HfRu2TiN2 (space group Pm), on the lattice of HfZr2TiN2 by WC → density of states within about 0.2 eV of the Fermi level 0.371 states/eV per atom
NiAgCu6 (space group Pmm2) by EAM (force field) → volume 12.7 Å³ per atom
CsAgZnSe2 (space group Cmme), on the lattice of CsAuZnSe2 by DFT-HSE06 → calculated band gap 2.70 eV
scheelite strontium tungstate (space group I41/a), strained +1.5% in shear between [001] and [100] by DFT-PBEsol → mean electron effective mass 2.91 electron masses